First-principles data

r²SCAN with a full core hole run on low-density a-InGaZnO4 (ρ = 4.75 g/cm³), O atom (neighbours Zn at 1.98 Å (which has 4 O), In at 2.10 Å (4 O), Zn at 2.11 Å (4 O), In at 2.17 Å (5 O); 2.49 Å from the defect) at an O vacancy (charge +2; the missing O was bonded to 1 In, 1 Ga and 1 Zn; nearest metals Ga at 2.1 Å, In at 2.5 Å, Zn at 2.5 Å, In at 3.3 Å and Ga at 3.4 Å) (remark: such values missed their lab check; a learned potential made the glass) finished: defect-induced shift of the same atom's O K-edge onset = 0.07 eV, defect-induced shift of the same atom's O K-edge absorption centroid = -0.35 eV